Calculated properties

Calculations on TaGaF₃ in #221 with HSE06 (remark: doubtful: a missing or small moment may come from starting with too little spin, or none) yield a density of electronic states g(E) within roughly 0.4 eV on either side of the Fermi level of 0.896 states/eV per atom.

With r2SCAN, we obtain for CoAu₆Al in #123 (remark: not the ground state; doubtful) a density of electronic states g(E) within roughly 0.4 eV on either side of the Fermi level of 0.348 states/eV per atom.

Calculations on Sc3P2Bi in P63/mmc (-4.5% uniaxial strain along [0001], other dimensions held) with r2SCAN (remark: doubtful: the average over energy may be far from the value at the Fermi level itself, and can even change the other way) yield a density of electronic states g(E) within roughly 0.4 eV on either side of the Fermi level of 0.332 states/eV per atom.

Calculations on Pd₄Co₄Si₃Ge in #6 with HSE06 yield a density of electronic states g(E) within roughly 0.4 eV on either side of the Fermi level of 0.232 states/eV per atom, a spin polarisation in the vicinity of the Fermi level of 6.91 % and a max. atomic spin moment ms of 1.769 μ_B.

Calculations on YGa₃ in #221 with r2SCAN yield a density of electronic states g(E) within roughly 0.4 eV on either side of the Fermi level of 0.383 states/eV per atom and a maximum phonon frequency at Γ (simulation cell) of 219.4 cm-1.

Calculations on TaNb₂Mn₃ in #139 (I4/mmm order with 56% unlike pairs) with r2SCAN yield a density of electronic states g(E) within roughly 0.4 eV on either side of the Fermi level of 0.315 states/eV per atom and a configurational energy (P4/mmm ordering taken as zero) of 0.439 meV per atom.

Calculations on Ta2Ni3PdAu2 in Ibam (Ibam order with 50% unlike pairs) with HSE06 yield a density of electronic states g(E) within roughly 0.4 eV on either side of the Fermi level of 0.536 states/eV per atom.

With LDA (VWN), we obtain for La2FePdGe4 in Amm2 (spins ferromagnetic) a density of electronic states g(E) within roughly 0.4 eV on either side of the Fermi level of 0.771 states/eV per atom, a spin polarisation in the vicinity of the Fermi level of -28.23 % and a max. atomic spin moment ms of 1.178 μ_B.

With WC, we obtain for Hf₃Ta₂WN₆ in #156 a density of electronic states g(E) within roughly 0.4 eV on either side of the Fermi level of 0.325 states/eV per atom.

Calculations on NbMo2SiC4 in P3m1 (P3m1 order with 40% unlike pairs) with r2SCAN yield a density of electronic states g(E) within roughly 0.4 eV on either side of the Fermi level of 0.541 states/eV per atom and an energy per atom referenced to the P3m1-ordered phase with 20% unlike pairs of 22.14 meV per atom.

With rev-vdW-DF2, we obtain for NbMo3S2Se6 in P3m1 a density of electronic states g(E) within roughly 0.4 eV on either side of the Fermi level of 0.235 states/eV per atom.

Calculations on Hf4Zr4Mo3WIr4 in P-43m (+3% biaxial strain in the (001) plane) with r²SCAN+SOC yield a density of electronic states g(E) within roughly 0.4 eV on either side of the Fermi level of 0.787 states/eV per atom, a strain energy Es of 34.43 meV per atom and a mean in-plane stress σ∥ (positive = tensile) of 9.916 GPa.

Calculations on LuCrO4 in I41/amd (no spin) with optPBE-vdW yield a density of electronic states g(E) within roughly 0.4 eV on either side of the Fermi level of 0.781 states/eV per atom.

Calculations on Mn₂PtAl₃ in #47 (spins up-up-down-down) with r2SCAN (remark: doubtful: it relaxed to a cell whose proportions differ from the given one's by over 8%) yield a density of electronic states g(E) within roughly 0.4 eV on either side of the Fermi level of 0.484 states/eV per atom and a max. atomic spin moment ms of 3.011 μ_B.

With r2SCAN, we obtain for CoIn2 in Fddd (-0.75% uniaxial strain along [001]) (remark: doubtful: the average over energy may be far from the value at the Fermi level itself, and can even change the other way) a density of electronic states g(E) within roughly 0.4 eV on either side of the Fermi level of 0.860 states/eV per atom.

With HSE06, we obtain for Ti₂NbCu₆Al₃ in #123 (-1.5% biaxial strain in the (001) plane) a density of electronic states g(E) within roughly 0.4 eV on either side of the Fermi level of 0.381 states/eV per atom, a spin polarisation in the vicinity of the Fermi level of 1.16 %, a max. atomic spin moment ms of 0.851 μ_B, a strain energy Es of 2.213 meV per atom and a mean in-plane stress σ∥ (positive = tensile) of -2.049 GPa.

With PBEsol, we obtain for Mn4CoIr7 in C2 (remark: not the ground state; doubtful) a density of electronic states g(E) within roughly 0.4 eV on either side of the Fermi level of 1.089 states/eV per atom, a spin polarisation in the vicinity of the Fermi level of 7.37 % and a max. atomic spin moment ms of 1.668 μ_B.

With HSE12s, we obtain for W₄NiGaS₈ in #216 (remark: doubtful: the average over energy may be far from the value at the Fermi level itself, and can even change the other way) a density of electronic states g(E) within roughly 0.4 eV on either side of the Fermi level of 0.390 states/eV per atom.

With LDA, we obtain for Cu₂SnSiP₄ in #5 (remark: doubtful: the average over energy may be far from the value at the Fermi level itself, and can even change the other way) a density of electronic states g(E) within roughly 0.4 eV on either side of the Fermi level of 0.435 states/eV per atom.

Calculations on CoPt₄Ni₃Si₄ in #6 (+3% biaxial strain in the (001) plane, other dimensions held) with r2SCAN yield a density of electronic states g(E) within roughly 0.4 eV on either side of the Fermi level of 0.346 states/eV per atom, a strain energy Es of 30.34 meV per atom and a mean in-plane stress σ∥ (positive = tensile) of 11.80 GPa.

With SG4, we obtain for HfMo3V2N6 in P3m1 a density of electronic states g(E) within roughly 0.4 eV on either side of the Fermi level of 0.446 states/eV per atom.

Calculations on Nb₆MoPd in #47 with vdW-DF3-opt2 yield a density of electronic states g(E) within roughly 0.4 eV on either side of the Fermi level of 0.868 states/eV per atom.

With LDA, we obtain for TiVSn2S8 in P-3m1 (-1.2% biaxial strain in the (0001) plane) a density of electronic states g(E) within roughly 0.4 eV on either side of the Fermi level of 0.315 states/eV per atom, a spin polarisation in the vicinity of the Fermi level of 53.29 % and a max. atomic spin moment ms of 1.062 μ_B.

With r2SCAN, we obtain for ScNiNSe in #123 (remark: doubtful: a missing or small moment may come from starting with too little spin, or none) a density of electronic states g(E) within roughly 0.4 eV on either side of the Fermi level of 0.456 states/eV per atom.

Calculations on MgLaYAl in #215 with optB88-vdW yield a density of electronic states g(E) within roughly 0.4 eV on either side of the Fermi level of 0.799 states/eV per atom and a configurational energy (F-43m ordering taken as zero) of 15.77 meV per atom.

Calculations on PtFe₁₅ in #221 (+0.5% uniaxial strain along [001]) with PBEsol yield a density of electronic states g(E) within roughly 0.4 eV on either side of the Fermi level of 0.902 states/eV per atom, a spin polarisation in the vicinity of the Fermi level of 16.30 %, a max. atomic spin moment ms of 2.365 μ_B, a strain energy Es of 0.115 meV per atom and a uniaxial tensile stress (negative in compression) of 0.856 GPa.

With PBEsol, we obtain for CaCu₃O₄ in #223 a density of electronic states g(E) within roughly 0.4 eV on either side of the Fermi level of 0.400 states/eV per atom.

With v2-sregTM, we obtain for CuPbF₆ in #147 a density of electronic states g(E) within roughly 0.4 eV on either side of the Fermi level of 0.230 states/eV per atom, a spin polarisation in the vicinity of the Fermi level of -20.99 % and a max. atomic spin moment ms of 0.937 μ_B.

Calculations on NbW₂AlC₂ in #194 (on the lattice of ZrW2AlC2) with LDA (remark: doubtful: the average over energy may be far from the value at the Fermi level itself, and can even change the other way) yield a density of electronic states g(E) within roughly 0.4 eV on either side of the Fermi level of 0.538 states/eV per atom.

With LDA, we obtain for GaP₅ in #9 (at 6 GPa) a density of electronic states g(E) within roughly 0.4 eV on either side of the Fermi level of 0.259 states/eV per atom.

Calculations on Mo3MnSe8 in R-3m (on the lattice of Cr3MnSe8) with r²SCAN+rVV10 yield a density of electronic states g(E) within roughly 0.4 eV on either side of the Fermi level of 0.616 states/eV per atom, a spin polarisation in the vicinity of the Fermi level of 14.24 % and a max. atomic spin moment ms of 3.666 μ_B.

With HSE06, we obtain for WMoRuCo5 in C2 (-1.6% uniaxial strain along [010]) a density of electronic states g(E) within roughly 0.4 eV on either side of the Fermi level of 0.469 states/eV per atom, a strain energy Es of 4.222 meV per atom and a uniaxial tensile stress (negative in compression) of -7.343 GPa.